According to r²SCAN, against HSE06's band edges, interstitial Ag in Ca6Ge2O (P21/c) has a donor level below the CBM of 0.25 eV, an acceptor ionisation energy (E<sub>A</sub> − E<sub>V</sub>) of 0.71 eV and a distance of the deepest charge transition level from the closer band edge of 0.25 eV.
According to r²SCAN+rVV10, a (10-10) slab of CaCs<sub>4</sub>F<sub>6</sub> (R-3c, no. 167) has a surface energy per unit area of 0.40 J m⁻².
According to r²SCAN+rVV10, Hg8Zn3NiSe12 (P1) has a maximum local magnetic moment of 1.35 μ_B, a magnetization of 0.00 T and an energy of the lowest non-ferromagnetic order relative to the ferromagnetic state of -15 meV per magnetic atom.
According to r2SCAN, the point defect v<sub>V</sub><sup>0</sup> in zircon-type VScO<sub>4</sub> has a change in net magnetic moment per vacancy of 1 μ_B.
At the r2SCAN level, MnPt8 (I4/mmm) shows a magnetization M of 0.62 μB/atom.
According to r²SCAN+rVV10, Bi<sub>2</sub>Ba<sub>3</sub>O (Cmcm, no. 63) has an atomic volume of 35.1 A^3/atom.
At the r²SCAN+rVV10 level, the (210) surface of cubic perovskite BaMoO3 (Pm-3m) shows a surface energy per unit area of 1.73 J m⁻².
According to r²SCAN+rVV10, BiAg<sub>2</sub>RaSb (P4/nmm, no. 129) has a modulus of rigidity (G) of 21 GPa and a Young's modulus (Y) of 56 GPa.